Computed values

crystal; space group; case; method; remark; result
stepped Ru(10-15) with one Ru atom at a depth of 0.8 Å replaced by Ir; -; -; RPBE on rescaled rev-vdW-DF2 geometries; the same calculation in rev-vdW-DF2 missed its lab check on pure metals; "substitution energy (Ir taken from solid Ir, Ru returned to solid Ru) -0.31 eV; segregation energy (from the like site 3.9 Å deep, negative if this site is favored) -0.10 eV"
amorphous gallium-zinc oxide (5:1 Ga:Zn); -; O atom (neighbours Ga at 1.83 Å (which has 4 O), Ga at 1.91 Å (5 O), Zn at 2.03 Å (5 O)), quenched sample no. 6, free of defects, convolved with a 1 eV broadening function, energies calibrated on the observed peak of ZnO; r²SCAN with half a core hole; "such values missed their lab check; a learned potential made the glass"; "onset of the O K-edge absorption (where the cross-section reaches 0.25 Mb) 532.21 eV; centroid of the O K-edge absorption (over 528 to 548 eV) 538.97 eV; peak energy of the O K-edge absorption (1st of 4 peaks) 534.6 eV; peak energy of the O K-edge absorption (2nd of 4 peaks) 537.5 eV; peak energy of the O K-edge absorption (3rd of 4 peaks) 540.9 eV; peak energy of the O K-edge absorption (4th of 4 peaks) 544.8 eV"
gaseous TaCl4(OPh); -; name: tetrachloro(phenoxo)tantalum; G0W0@ωB97X-D3(BJ)//ωB97X-D3(BJ); not checked against measurements; "binding energy of occupied level 1 (counted from the highest, with levels of like energy grouped) 9.1 eV; binding energy of occupied level 2 (counted from the highest, with levels of like energy grouped) 9.7 eV; binding energy of occupied level 3 (counted from the highest, with levels of like energy grouped) 11.1 eV; binding energy of occupied level 4 (counted from the highest, with levels of like energy grouped) 11.6 eV; binding energy of occupied level 5 (counted from the highest, with levels of like energy grouped) 12.0 eV; binding energy of occupied level 6 (counted from the highest, with levels of like energy grouped) 12.0 eV"
fluorinated wurtzite ZnO(10-10), with 11.9 F per nm²; -; "surface Zn atom (bonded to 2 O and F, and to I of the adsorbate; 1.1 Å below the adsorbate-free surface's top heavy atom) beside reacted SiH2I2 (split into FH2ISi (with F from the slab, with no bond to the surface) and I (on Zn)), coverage 0.75 per nm²"; HSE06 ΔSCF on r²SCAN+rVV10 geometries; "its lab check passed, but had no case like this; the surface is metastable, as it has a lower form; its calibration, in a metal, may not carry over; other products may be lower"; core-level Zn 2p3/2 binding energy (from the vacuum level of the adsorbate-free surface, calibrated to one measured line) 1028.34 eV
tetragonal (P42/nmc) HfO2 with N on 3.12% of the anion sites and compensating vacancies on 1.56% of the O sites; -; clamped to the polar phase's (001) plane at 0% biaxial strain, in its own lowest orientation, Hf32O61N2 cell; r²SCAN+rVV10; "this method missed its lab check; the tetragonal cell is distorted, and is tetragonal only on average"; "mean static permittivity (at fixed strain) 28.0; static permittivity normal to the film (at fixed strain, with its fourfold axis in the film's plane) 29.3; lowest principal static permittivity (at fixed strain) 19.7; middle principal static permittivity (at fixed strain) 29.1; highest principal static permittivity (at fixed strain) 35.2"
Ge(111), with one H on each top Ge atom; -; "band of the rock of CH3 bonded to Si (the 3rd highest in wavenumber of 3 such; one mode per cell) at the reacting site after the step Ge-H* + SiMe3(NMe2) → Ge-SiMe3* + HNMe2, 1.2 nm² cell"; rev-vdW-DF2; "not checked against measurements; the product may have lower forms"; infrared intensity (per cell, field normal to the surface) 0.0 km/mol
phosphosilicate glass with one P to eight Si (modelled as Si32P4O74); -; reaction P=O + HCl → P(Cl)-OH of one molecule with one P=O bond, at one 1.45 Å bond picked for a low transition state and for a low product, with the attacked P bonded to 4 O, and the double bond's O to 1 P; r²SCAN+rVV10; "this method missed its lab check on reaction energies; the glass is a bond-switching model"; reaction energy (from the free gas and the empty glass, negative if favourable) 0.63 eV
reaction Zr(Cp)* → Zr(cyclo[CCHCHCHCH])* + H* on Al-terminated D023-ZrAl3(110); -; -; r²SCAN+rVV10//rev-vdW-DF2; this method puts whole depositions too far uphill; reaction energy (each species adsorbed separately) 0.59 eV
C dangling bond (backed by three Si, a C adatom over a second-layer C) with added H near the interface of nitrided SiO2 on the polar faces of 4H-SiC; -; 0.4 Å inside the nitrided a-SiO2 layer from interface 1, the (0001) Si face of 4H-SiC; HSE06; "one site in one model; a lower structure may be missing; this method missed its lab check"; "binding energy (positive if bound) relative to a free H atom (charge 0 before and after) 4.63 eV; binding energy (positive if bound) relative to a free H atom (Fermi level at mid-gap of 4H-SiC) 3.67 eV; binding energy (positive if bound) relative to a free H atom (Fermi level at the CBM of 4H-SiC) 4.63 eV"
hydroxylated monoclinic ZrO2(001) (7.5 nm⁻² bridging OH); -; etch step *Zr + *OH + HI(g) → *Zr-I + H2O(g) (HI turning OH into H2O), simulation cell of 1.07 nm²; transition-state theory on HSE06-D3(BJ)//r²SCAN+rVV10; "not checked against measurements; a barrierless path may exist; the products lie above the transition state"; "log10 of the rate constant of crossing the barrier in s⁻¹ (from the adsorbed state, 25 °C) 10.3; log10 of the rate constant of crossing the barrier in s⁻¹ (from the adsorbed state, 250 °C) 10.9; log10 of the rate constant of crossing the barrier in s⁻¹ (from the adsorbed state, 600 °C) 11.2"
(101)-oriented alpha-cristobalite SiO2 with 4.9 Q3 Si-OH surface sites per nm²; -; "band of the Hf-O stretch of OH bonded to Hf and O (mixed with the skeletal bend at O bonded to Hf and O; one mode per cell) at the reacting site after the step O-HfCl3* + H2O2 → O-HfCl2(OOH)* + HCl (earlier: HfCl4 binds at O-H and loses Cl as HCl), in-plane cell area of 1.6 nm²"; r²SCAN+rVV10; the product may have lower forms; "mean length of the stretching bonds 2.252 Å; Cartesian force constant between the bond's two atoms (along the bond) 4.6 eV/Å²"
second intermediate in the aqueous cleavage of the Si-N bond of Si(OSiH3)3-NHSiH3 (a cluster model of silicon oxynitride) by H2PO4⁻; -; "3 further explicit waters, etchant at 1 mol/L, associative path; at this point: adduct"; B3LYP-D4/C-PCM; -; Si-N distance (bond to the leaving group) 1.990 Å
H-terminated Si(100)-(2×1) (one H per dimer atom); -; one impact of a neutral 25 eV H atom, normal-incidence trajectory, lateral offset 1.92 Å from Si (1.2 Å below top) and 0.14 Å from Si (2.5 Å below top), T = 0 K, evaluated when the force on the projectile is greatest; r²SCAN molecular dynamics; "the pseudopotentials make the closest collision's repulsion too low; one trajectory, not a mean"; "distance from the projectile to the nearest Si atom 0.69 Å; depth of the projectile (below the host's highest atom, negative above it) 1.79 Å; kinetic energy of the projectile 1.74 eV"
amorphous HfO2 with 6.7 OH per nm²; -; "Si atom (in CH3Cl2Si; bonded to C and 2 Cl, and to O of the surface) of reacted SiMeCl3 (split into CH3Cl2Si (on O) and Cl (on Hf)), coverage 0.84 per nm²"; HSE06 ΔSCF on r²SCAN+rVV10 geometries; "its lab check passed, but had no case like this; one small patch, and a learned potential made the glass; other products may be lower"; core-level Si 2p3/2 binding energy (from the vacuum level of the adsorbate-free surface, calibrated to one measured line) 107.37 eV
corundum (Al2O3); -; Zn–vacancy complex (Zn_Al–v_O), charge +2, spin 1/2, about C1 symmetry, nucleus: O with 4 Al at 1.86 to 1.98 Å, 2.69 Å from the atom with the most spin, mean of 2 alike; r²SCAN on HSE06 geometries; in a test radical the isotropic part was over 25% off the all-electron value; "isotropic ¹⁷O hyperfine coupling a -4.60 MHz; axial ¹⁷O hyperfine coupling b (A∥ = a + 2b) -5.28 MHz"
product complex of the gas-phase protolysis TaCp(CO)4 + CH3OH → Ta(CH3O)(CO)4 + CpH; -; S = 0; PBE0-D3(BJ)//ωB97X-D3(BJ); not checked against measurements; enthalpy at 298 K relative to the separated reactants 84.8 kJ/mol
TaSi2; P6222; freestanding 1.13-nm-thick (10-11)-oriented thin film, 29 atomic layers, symmetric Si termination, as-cut d12 = 0.67 Å to the subsurface Si layer, T = 300 K, I ∥ [1-210], atomic-sphere projection; r2SCAN; -; "share of the ballistic conductance (layer 19 from the top, Si) 1.1 %; share of the ballistic conductance (layer 20 from the top, Si) 0.8 %; share of the ballistic conductance (layer 21 from the top, Si) 1.1 %; share of the ballistic conductance (layer 22 from the top, Si) 1.3 %; share of the ballistic conductance (layer 23 from the top, Ta) 8.5 %; share of the ballistic conductance (layer 24 from the top, Ta) 7.0 %"
ZnS; P63mc; cleavage fracture on (0001) planes, wz, cut across a 2.34 Å interplanar spacing, Zn/S terminations on opposite sides; r²SCAN+rVV10 on r²SCAN geometries; not checked against measurements; peak traction (in rigid separation, estimated at r2SCAN's peak opening) 18.0 GPa
beta-Si3N4; -; Mg–Ti complex (Mg_Si–Ti_Si), spin magnetic moments of 1 and 0 μB in charge states +1 and 0, respectively; r²SCAN + one-dimensional multiphonon theory with HSE06 coupling; "the spin is unsure; one charge would lose its carrier to a band; depends on the cell's size; such values missed their lab check badly, and real capture can be far faster"; direct multiphonon capture cross-section at 300 K (hole capture at charge 0) 6.2e-17 cm²
reaction 3/2 [RhCl3]2(g) + 7/2 Si2H6(g) → Rh3Si4(s) + 3 SiHCl3(g) + 9 H2(g); -; -; rev-vdW-DF2; this method missed its lab check, putting depositions too far uphill; "electronic reaction energy -18.38 eV; reaction free energy with each gas at 1 bar (200 °C) -21.67 eV; reaction free energy with each gas at 1 bar (300 °C) -22.28 eV; reaction free energy with each gas at 1 bar (400 °C) -22.90 eV"
InAl3P4; P-43m; vanadium-on-Al substitution, ordered alloy, elemental reference states for all atomic chemical potentials; HSE06; "a hybrid suits this metal reservoir poorly; not checked against measurements"; "formation energy with Fermi level in mid gap 0.55 eV; most stable charge with Fermi level in mid gap 0.00 e; formation energy with Fermi level at valence band top (charge +1) 0.43 eV; formation energy with Fermi level at valence band top (charge 0) 0.55 eV; formation energy with Fermi level at valence band top (charge -1) 2.36 eV"
amorphous Si36O75H6 cell representing SiO2 with one OH per six silicon atoms; -; reaction Si-OH + HBr → Si-Br + H2O of one molecule with one Si-OH bond, single reaction site chosen for low E_product, 1.62 Å bond, first shell of attacked Si: 4 O, of leaving O: 1 H and 1 Si, θ(Si–O–H) = 118°; transition-state theory on r²SCAN+rVV10; "not checked against measurements; the glass is a bond-switching model; may be several orders of magnitude too high; rough, as the saddle's unstable mode wasn't resolved; no tunnelling or back reaction"; "log10 of the rate constant in s⁻¹ (once the molecule is beside the bond, 25 °C) -12.3; log10 of the rate per bond in s⁻¹ (in equilibrium with the gas at 1 bar, 25 °C) -12.4"
Ge–Si bond cleavage in Ge(OH)3-SiH3 (a cluster model of SiGe) by aqueous F⁻ in the presence of NH4⁺; -; with 3 extra waters treated explicitly, 1 mol L⁻¹ preassembled etchant, via an associative path other than the lowest path identified; r²SCAN-D4/SMD//B3LYP-D4; "this method missed its lab check; ωB97M-V's barriers for Ge and SiGe are far above those from measured etch rates"; Gibbs energy barrier at 25 °C (largest rise from the reactants or any minimum reached first) 141.3 kJ/mol
MoS2 monolayer with an Cl adatom density of 8.6 nm⁻²; -; removal of one surface atom as SCl(g), surface area of 1.40 nm² per cell; HSE06//r²SCAN+rVV10; "not checked against measurements; a rebuilt layer, which a real surface needn't reach; an upper bound; its electronic state is in doubt"; removal energy (at the easiest site found, with any ligands taken from the surface) 2.86 eV
CO_ads on rhodium (100); -; -; rev-vdW-DF2; this method missed its lab check; "adsorption energy (negative if bound) -2.12 eV; formation energy (against CH4(g), H2O(g) and H2(g)) 0.63 eV"
amorphous SiOₓ with x = 1.75 (modelled as Si40O70); -; reaction Si-Si + NH3 → Si-NH2 + H-Si of one molecule with one Si-Si bond, at one 2.31 Å bond picked as typical, with the attacked Si bonded to 3 O and 1 Si, and the leaving Si to 3 O and 1 Si at angles of 104°, 112° and 113° to the bond; r²SCAN on r²SCAN+rVV10 geometries; "barely checked against measurements; the glass is a bond-switching model; other bonds change too; probably about 0.2 eV too low, to judge by coupled cluster on molecules"; transition-state energy (relative to the free gas and the empty glass) 3.56 eV
cleavage of SiH2I2* into SiHI2* + H* on a CoSi2(111) slab terminated by Si and pre-covered by 6.3 CH2CHCH2 per nm²; -; in-plane cell area 1.12 nm²; harmonic transition-state theory on rev-vdW-DF2; "this method missed its lab check on clean surfaces' barriers; the surface itself rearranges; the layer rearranges into a higher form than its reference, and a lower one may exist; the search may have missed a lower arrangement of the layer; the barrier may be too low, as DFT didn't follow the whole path; may be too fast, as any rise to the separated fragments isn't counted"; "log10 of the forward rate constant in s⁻¹ (200 °C) -6.2; log10 of the forward rate constant in s⁻¹ (300 °C) -2.9; log10 of the forward rate constant in s⁻¹ (400 °C) -0.5; log10 of the reaction probability per collision from the gas (300 °C, if the layer doesn't block it) -16.1"
thermal W ALD on a W(110) surface with Cp2WH2 as precursor and H2O2 as co-reactant; -; doses: 10 Pa for 2 s then 100 Pa for 10 s, with 5 s purges; a mean-field microkinetic model on rev-vdW-DF2 (worse than guessing on published processes); "this model missed its lab check; the precursor already loosens a ligand as it lands; the model has no sink for the precursor's carbon, so any that stays limits growth; no sign that the precursor is stable; saturation is unsure, as dense layers rebuild the surface; rests on which adsorbates are assumed to crowd each other; the precursor may go on decomposing, so the real window may end far lower; the film may be impure"; highest temperature of the ALD window (scanned from 50 to 400 °C) 400 °C
amorphous In-Ga-Zn oxide (In:Ga:Zn = 1:2:1); -; "In atom (bonded to 6 O; 3.63 Å from the defect) at interstitial H (charge -1; as H on metal; nearest metals Zn at 1.6 Å, Ga at 1.8 Å, Ga at 2.6 Å, Ga at 3.2 Å and In at 3.2 Å)"; LAK on r²SCAN geometries; "such values missed their lab check, which had only other elements; a learned potential made the glass; usually not the lowest form at this charge; includes a lasting rearrangement of the glass"; quadrupole coupling C_Q of ¹¹⁵In 286 MHz
interstitial metal impurity, Sn, in hydrogenated amorphous Si with 10 at.% H; -; q = +2, EF = Eg/2 above the VBM, average of the lowest-energy sites of all cells; r2SCAN; "not checked against measurements; a learned potential made the glass; the glass settled further in some cells"; "solution energy (against bulk Sn) 1.01 eV; solution energy (against a free Sn atom) -2.12 eV"
HfZrO4; Pc; Sr–vacancy complex (Sr_Hf–v_O), polar orthorhombic phase, alternating Hf/Zr (001) layers, charge state -2, O site coordinated by 2 Hf (2.04–2.13 Å) and 1 Zr (2.17 Å); r2SCAN; "such values missed their lab check, which had only other elements; the frozen core may make Hf's shifts 10 to 20% too large"; initial-state Hf 4f binding-energy shift from the perfect crystal (one atom 2.8 Å from the defect's centre) -0.47 eV
ScCp2Cl adsorbed on Al/Sc-terminated Al3Sc(111) precovered with 6.9 CH3 per nm²; -; 2.03 nm² cell; r²SCAN+rVV10//rev-vdW-DF2; the same calculation in rev-vdW-DF2 missed its lab check on clean surfaces; adsorption energy (negative if bound) -0.84 eV